Simulation summary

Ni4CuAl5 (P4/mmm) | DFT (r2SCAN) | DOS at EF: 0.34 per eV per atom